Simulation summary

When YCr6Si6 (space group Amm2) is calculated with r2SCAN, the mean Y Bader volume is 13.6 Å^3, the mean Cr Bader volume is 11.4 Å^3 and the mean Si Bader volume is 16.9 Å^3.
When Ni6 Si1 Te2 (space group I4mm, no. 107) is calculated with r2SCAN, the mean Ni Bader volume is 11.2 Å^3, the mean Si Bader volume is 11.2 Å^3 and the mean Te Bader volume is 24.2 Å^3.
We ran r2SCAN+rVV10 on Br6 Cs2 Na1 Y1 (space group P21/c, no. 14) and found that its mean Cs Bader volume is 40.5 Å^3, its mean Na Bader volume is 8.9 Å^3, its mean Y Bader volume is 14.4 Å^3 and its mean Br Bader volume is 41.3 Å^3.
When NaYI4 (space group P2/m) is calculated with r2SCAN+rVV10, the mean Na Bader volume is 9.8 Å^3, the mean Y Bader volume is 16.0 Å^3 and the mean I Bader volume is 51.7 Å^3.